{"formula": "bare Ir(111)", "case": "C atom (bonded to 3 H and C; one of 4 alike) of intact adsorbed SiH2(NEt2)2, coverage 0.63 per nm²", "xc": "RPBE ΔSCF on r2SCAN+rVV10 geometries", "remark": "its lab check passed, but had no case like this; at best metastable, as a reacted form is lower", "core-level C 1s binding energy (from the Fermi level, calibrated to one measured line) [eV]": 284.20}
{"formula": "Ta(110)-supported Mn3 cluster", "case": "lowest-energy structure lying parallel to the surface", "xc": "r2SCAN+rVV10", "shortest Mn-Mn distance within the cluster [Å]": 2.87, "shortest distance to a surface Ta atom [Å]": 2.61, "net Bader charge on the cluster [e]": -0.15, "net Hirshfeld spin moment on the cluster [μB]": 12.5, "adhesion energy against the free cluster frozen in this shape (positive if bound) [eV]": 8.81}
{"formula": "clean Ni(111)", "case": "ordered monolayer of the thiol C10H5F17S (R-SH → RS* + ½ H2, R = 1H,1H,2H,2H-perfluorodecyl), 2.4 molecules/nm², 1 per cell", "xc": "rev-vdW-DF2", "remark": "not checked against measurements; uncertain by about 0.2 μB", "change in the ferromagnetic slab's spin moment on coating [μB per molecule]": -0.7}
{"formula": "hexagonal titanium diboride (TiB2)", "sg": "#191", "case": "added Si atom, B-site kick-out, with the displaced B kept in the cell", "xc": "r2SCAN", "Bader charge of Si [e]": 1.53, "magnetic moment of Si [μB]": 0, "relaxation volume [Å³]": 18.2, "shortest Si-B distance [Å]": 1.90, "shortest Si-Ti distance [Å]": 2.42}
{"formula": "initially bare NiSi(010), in the setting Pnma, whose b is the shortest axis, after adsorbing 10.6 N per nm²", "case": "reaction N(g) → N(surface), 1.13 nm² cell", "xc": "rev-vdW-DF2//r2SCAN+rVV10", "remark": "not checked against measurements; a rebuilt layer, which a real surface needn't reach; the starting surface has a lower form", "mean reaction energy (from zero up to this coverage) [eV]": -5.94}
{"formula": "rutile germanium dioxide", "case": "Si-vacancy pair (Si_Ge–v_O), charge +1, spin 1/2, about C2v symmetry, nucleus: Ge with 5 O at 1.83 to 1.90 Å, with the most spin, mean of 2 alike", "xc": "PBEsol on HSE06 geometries", "remark": "this charge is never the stable one", "quadrupole coupling eQVzz/h of ⁷³Ge [MHz]": 16.2, "net spin on the atom (in its Voronoi cell) [electrons]": 0.202}
{"formula": "hydroxylated α-cristobalite SiO2(101) (single silanols, 4.9 OH/nm²)", "case": "band of the skeletal bend at CH bonded to two C and Hf (mixed with the bend of CH bonded to two C and Hf; skeletal bend at Hf bonded to 10 C, Cl and O; the higher in wavenumber of 2 such; 4 modes per cell) at the reacting site before the step O-Hf(C5H5)2Cl* + H2O → O-Hf(C5H5)2(OH)* + HCl (earlier: HfCp2Cl2 binds at O-H and loses Cl as HCl), cell area 1.6 nm²", "xc": "r2SCAN+rVV10", "remark": "such values missed their lab check in r2SCAN+rVV10", "harmonic wavenumber of the band's lowest mode [cm-1]": 858, "harmonic wavenumber of the band's highest mode [cm-1]": 862}
{"formula": "ordered Hf0.5Zr0.5O2", "sg": "#7", "case": "Mg-vacancy pair (Mg_Hf–v_O), O position, neighbour shell 2 Hf + 1 Zr averaging 2.11 Å, spin moment 1 μB at q = +1, 0 μB at q = 0", "xc": "DD-r2SCAN", "remark": "one charge is never the lowest (negative U); from an extrapolated curve; such values missed their lab check", "relaxation energy (charge +1, from the geometry of charge 0) [eV]": 1.33, "Huang Rhys factor (charge +1, from the geometry of charge 0)": 34}
{"formula": "interstitial oxygen just below the aluminum-terminated (100) surface of NiAl", "case": "oxygen overlayer of 10.6 atoms/nm² (7 per cell), most loosely bound atom at its most stable interstitial site within a depth of 2.15 Å, others left adsorbed", "xc": "BEEF-vdW on rescaled rev-vdW-DF2 geometries", "remark": "the same calculation in rev-vdW-DF2 missed its lab check on pure metals; the layer reconstructs the surface, and other reconstructions may be lower; a whole plane shifted sideways, so it may depend on the slab's size; metastable, as a structure with a displaced host atom lies lower; reference state: metastable, as a structure with a displaced host atom lies lower", "energy relative to O on the surface [eV]": 1.59}
{"formula": "m-hafnium oxide", "case": "P on the O site (P_O), threefold-coordinated O site, charge state +1, P relaxed off-site into an interstitial–vacancy-like configuration, free-carrier scattering neglected, defect concentration 1×10²⁰ cm⁻³, T = 300 K, RTA", "xc": "r2SCAN + T-matrix and Boltzmann transport", "remark": "this method missed its lab check on dopants that give free carriers; the defect's scattering is probably a little low; the host's anharmonic force constants fit less well than usual", "phonon frequency (below which 50% of the heat is carried) [THz]": 2.1, "phonon mean free path (below which 50% of the heat is carried) [nm]": 36}
{"formula": "beta-silicon nitride", "sg": "#176", "case": "Na in an interstitial position (Na_i), defect charge +1, conc. 1E20 cm-3, w/o free-carrier scattering, directional avg.", "xc": "PBEsol (partly with r2SCAN force constants) + T-matrix and Boltzmann transport", "remark": "the same calculation in r2SCAN missed its lab check on dopants that give free carriers; the defect's scattering is probably a little low; this method makes the pure crystal's conductivity far too high; rough, as an atom is too loosely held to be harmonic", "added thermal resistivity at 300 K [m K/kW]": 2.0}
{"formula": "4H-silicon carbide", "sg": "#186", "case": "Ti on the C site (Ti_C), 4H, h-site C, charge +1, 1 unpaired electron, Ti relaxed away from the site like an interstitial beside a vacancy, defect density 1e20 cm⁻³, without scattering by free carriers", "xc": "HSE06 (partly with r2SCAN force constants) + T-matrix and Boltzmann transport", "remark": "the same calculation in r2SCAN missed its lab check on dopants that give free carriers; the defect's scattering is probably a little low; leaves out scattering by the defect's spin or reorientation; from a small supercell, whose images affect the defect strongly", "mean phonon-defect scattering rate (2 THz) [ns⁻¹]": 0.56, "mean phonon-defect scattering rate (3 THz) [ns⁻¹]": 3.6, "mean phonon-defect scattering rate (4 THz) [ns⁻¹]": 20, "mean phonon-defect scattering rate (6 THz) [ns⁻¹]": 130, "mean phonon-defect scattering rate (8 THz) [ns⁻¹]": 230, "mean phonon-defect scattering rate (12 THz) [ns⁻¹]": 190}
{"formula": "HfO2 on In3GaZn2O8 (both amorphous)", "case": "Zn atom (bonded to 3 O at 2.01 to 2.15 Å and 1 In at 2.65 Å; 1.7 Å from the defect's centre; 0.1 Å into the amorphous In3GaZn2O8 from the interface) at an O vacancy (charge 0; 0.4 Å into the amorphous HfO2 from the interface) in a stack", "xc": "r2SCAN ΔSCF on HSE06 geometries", "remark": "atoms' shifts narrowly missed their lab check; one small model of the interface", "core-level Zn 2p binding-energy shift (relative to the same atom without the defect) [eV]": -0.31}
{"formula": "glassy Si2N2O", "case": "reaction Si-O + CH3OH → Si-OCH3 + H-O of one molecule with one Si-O bond, at one 1.63 Å bond selected for low transition-state and product energies, attacked Si coordinated by 3 O and 1 N, leaving O by 2 Si, Si–O–Si angle 120°", "xc": "r2SCAN on r2SCAN+rVV10 geometries", "remark": "barely checked against measurements; a learned potential made the glass; probably about 0.2 eV too low, to judge by coupled cluster on molecules; the attacked bond doesn't fully break", "transition-state energy (relative to the free gas and the empty glass) [eV]": 0.83, "activation barrier (from the molecule's lowest state beside the bond) [eV]": 1.02}
{"formula": "(111) SrO/BaO superlattice in the rock-salt structure", "case": "stress-free R-3m phase, 2/2 cation-plane repeat, pseudocubic a ≤ b ≤ c, monodomain, clamped (constant strain) at 0 K", "xc": "LDA", "remark": "not checked against measurements", "lowest principal static permittivity": 33.1, "middle principal static permittivity": 38.5, "highest principal static permittivity": 38.5}
{"formula": "a single In adatom on Re(0001)", "xc": "r2SCAN+rVV10", "distance to the nearest Re atom (at its lowest site) [Å]": 2.84, "height above the clean surface's outermost atom (at its lowest site) [Å]": 2.35, "Bader charge (at its lowest site) [e]": 0.34, "magnitude of its Hirshfeld spin moment (at its lowest site) [μB]": 0.00, "energy in the hcp hollow less that in the fcc hollow [eV]": 0.097}